Crystal; Space group; Method; Result
Ac3UO6Cl3; P6_3/m, No. 176; DFT (r2SCAN); "6d orbital population per Ac atom (occupied states) 1.0; occupied Ac 6d band center relative to the valence band maximum -2.83 eV; 5f orbital population per Ac atom (occupied states) 0.4; occupied Ac 5f band center relative to the valence band maximum -2.17 eV; 6d orbital population per U atom (occupied states) 1.6; occupied U 6d band center relative to the valence band maximum -3.41 eV"
MnFe; P4/nmm, No. 129; DFT (r2SCAN); electronic DOS at the Fermi energy 0.58 per eV per atom
K3ScTa2O8; P-3m1, No. 164; DFT (r2SCAN); ΔE(VB1–VB2) 0.00 eV
Rb2USb3O12; R-3m; DFT (r2SCAN); "first-neighbor distance r(Sb–O) 1.96 Å; first-neighbor distance r(U–O) 2.06 Å; first-neighbor distance r(Rb–O) 3.05 Å"